Calculated properties

anatase titanium dioxide in I4₁/amd, tetragonal, Cr atom occupying a Ti lattice site, charge +1, spin 1/2, about Cs symmetry, nucleus: O with 2 Ti at 1.88 to 1.92 Å and 1 Cr at 2.07 Å, 2.07 Å from the atom with the most spin / HSE06 hybrid DFT / a_iso(¹⁷O) -0.99 MHz / axial component of the ¹⁷O hyperfine tensor, (A∥ − A_iso)/2 -4.69 MHz / ¹⁷O quadrupole coupling constant 2.30 MHz / asymmetry parameter of the electric-field-gradient (EFG) tensor 0.29 / net spin within the atom's Voronoi cell 0.014 electrons / p-projected spin magnetization within the atom's PAW sphere 0.007 electrons
HfO₂ (hafnium oxide) in Pca2₁, orthorhombic, pair made of a Sc atom occupying a Hf lattice site and a Ti atom occupying a Hf lattice site, charge 0, spin 1/2, about C1 symmetry, nucleus: O with 3 Hf at 2.13 to 2.21 Å and 1 Ti at 2.28 Å, 2.61 Å from the atom with the most spin / HSE06 hybrid DFT (remark: a lower, rearranged state exists; the electron may be partly the host's own) / a_iso(¹⁷O) -9.60 MHz / axial component of the ¹⁷O hyperfine tensor, (A∥ − A_iso)/2 -6.76 MHz / ¹⁷O quadrupole coupling constant -2.42 MHz / asymmetry parameter of the electric-field-gradient (EFG) tensor 0.37 / net spin within the atom's Voronoi cell 0.037 electrons / s-orbital spin population in the atom's PAW sphere 0.001 electrons
MgO (magnesium oxide) in Fm3̄m, cubic, pair made of a Na atom occupying a Mg lattice site and a vacant Mg site, charge +1, spin 2, about C2v symmetry, nucleus: O with 5 Mg at 2.12 to 2.23 Å, 2.91 Å from the atom with the most spin, mean of 2 alike / DD-PBE0 on HSE06 geometries / a_iso(¹⁷O) -12.7 MHz / axial component of the ¹⁷O hyperfine tensor, (A∥ − A_iso)/2 -30.3 MHz / ¹⁷O quadrupole coupling constant -15.5 MHz / net spin within the atom's Voronoi cell 0.825 electrons
B4 zinc oxide, pair made of an Al atom occupying a Zn lattice site and a Cu atom occupying a Zn lattice site, charge +1, spin 1/2, about Cs symmetry, nucleus: O with 1 Al at 1.77 Å, 2 Zn at 2.01 to 2.02 Å and 1 Cu at 2.18 Å, 2.18 Å from the atom with the most spin / PBEsol on HSE06 geometries / a_iso(¹⁷O) 1.29 MHz / axial component of the ¹⁷O hyperfine tensor, (A∥ − A_iso)/2 -2.68 MHz / ¹⁷O quadrupole coupling constant 1.05 MHz / net spin within the atom's Voronoi cell 0.012 electrons
β-Ga2O3 in C2/m, Be on Ga's site next to Hf on Ga's site, charge +1, spin 1/2, on the Ga site with 4 O at a mean 1.84 Å and the Ga site with 6 O at a mean 2.00 Å, about C1 symmetry, nucleus: O with 1 Be at 1.60 Å and 2 Ga at 1.83 to 1.94 Å, 2.66 Å from the atom with the most spin / DD-PBE0 on HSE06 geometries / a_iso(¹⁷O) -3.27 MHz / axial component of the ¹⁷O hyperfine tensor, (A∥ − A_iso)/2 -4.12 MHz / ¹⁷O quadrupole coupling constant 5.57 MHz / net spin within the atom's Voronoi cell 0.021 electrons
hafnon (hafnium silicate), pair made of a F atom occupying an O lattice site and an Y atom occupying a Hf lattice site, charge +1, spin 1/2, about Cs symmetry, nucleus: O with 1 Si at 1.60 Å and 2 Hf at 2.14 to 2.30 Å, 2.66 Å from the atom with the most spin, mean of 2 alike / r2SCAN on HSE06 geometries (remark: in a test radical the isotropic part was over 25% off the all-electron value) / a_iso(¹⁷O) -6.07 MHz / axial component of the ¹⁷O hyperfine tensor, (A∥ − A_iso)/2 -10.6 MHz
rutile tin dioxide in P4₂/mnm, tetragonal, pair made of a Nb atom occupying a Sn lattice site and a Zn atom occupying a Sn lattice site, charge 0, spin 1/2, about Cs symmetry, nucleus: O with 2 Sn at 2.14 to 2.17 Å and 1 Zn at 2.27 Å, with the most spin / r2SCAN on HSE06 geometries (remark: in a test radical the isotropic part was over 25% off the all-electron value) / a_iso(¹⁷O) -95.1 MHz / axial component of the ¹⁷O hyperfine tensor, (A∥ − A_iso)/2 -118 MHz
monoclinic zirconia, pair made of a C atom occupying an O lattice site and a Ca atom occupying a Zr lattice site, charge -1, spin 1/2, on the O site with 3 Zr at a mean 2.09 Å, about C1 symmetry, nucleus: O with 3 Zr at 2.04 to 2.16 Å, 2.74 Å from the atom with the most spin / DD-PBE0 on HSE06 geometries / a_iso(¹⁷O) -7.96 MHz / axial component of the ¹⁷O hyperfine tensor, (A∥ − A_iso)/2 -3.84 MHz / net spin within the atom's Voronoi cell 0.031 electrons
alpha-alumina in R3̄c, rhombohedral, pair made of a Ge atom occupying an Al lattice site and a Ge atom occupying an Al lattice site, charge -1, spin 1/2, about C1 symmetry, nucleus: O with 2 Al at 1.80 to 1.92 Å and 2 Ge at 1.90 to 2.15 Å, 1.9 Å from the atom with the most spin / r2SCAN on HSE06 geometries (remark: this charge is never the stable one; in a test radical the isotropic part was over 25% off the all-electron value) / a_iso(¹⁷O) -31.4 MHz / axial component of the ¹⁷O hyperfine tensor, (A∥ − A_iso)/2 -10.1 MHz
c-indium oxide, Cd atom occupying an In lattice site, charge +1, spin 1, on the In site with 6 O at a mean 2.19 Å, about C2 symmetry, nucleus: O with 3 In at 2.16 to 2.19 Å and 1 Cd at 2.25 Å, 2.84 Å from the atom with the most spin, mean of 2 alike / PBEsol on HSE06 geometries (remark: a lower, rearranged state exists) / a_iso(¹⁷O) -3.21 MHz / axial component of the ¹⁷O hyperfine tensor, (A∥ − A_iso)/2 -10.7 MHz / ¹⁷O quadrupole coupling constant -2.44 MHz / net spin within the atom's Voronoi cell 0.140 electrons
HfZrO₄ (HZO) in Pc, monoclinic, pair made of a W atom occupying a Hf lattice site and a vacant O site, polar orthorhombic phase, Hf and Zr in alternate (001) planes, charge +3, spin 1/2, on the O site with 2 Hf and 2 Zr at a mean 2.19 Å, about C1 symmetry, nucleus: O with 1 W at 2.07 Å, 1 Hf at 2.23 Å and 2 Zr at 2.26 to 2.52 Å, 2.07 Å from the atom with the most spin / r2SCAN on HSE06 geometries (remark: in a test radical the isotropic part was over 25% off the all-electron value) / a_iso(¹⁷O) -8.24 MHz / axial component of the ¹⁷O hyperfine tensor, (A∥ − A_iso)/2 -7.11 MHz
rutile GeO2 in P42/mnm, Zn on Ge's site, charge 0, spin 1, about Cs symmetry, nucleus: O with 2 Ge at 1.82 to 1.87 Å and 1 Zn at 1.94 Å, 2.52 Å from the atom with the most spin / HSE06 hybrid DFT / a_iso(¹⁷O) -15.1 MHz / axial component of the ¹⁷O hyperfine tensor, (A∥ − A_iso)/2 -11.9 MHz / ¹⁷O quadrupole coupling constant 8.60 MHz / asymmetry parameter of the electric-field-gradient (EFG) tensor 0.17 / net spin within the atom's Voronoi cell 0.144 electrons / s-orbital spin population in the atom's PAW sphere 0.005 electrons